We ran PBEsol on trigonal CuPtF<sub>6</sub> (P-31c) and found that its ΔE<sub>f</sub> is -1.39 eV/atom.

We ran PET-MAD-S 1.6 (machine-learned potential) on orthorhombic Zn<sub>2</sub>SnGeN<sub>4</sub> (Pmn2<sub>1</sub>) and found that its ΔE<sub>f</sub> is -0.25 eV/atom.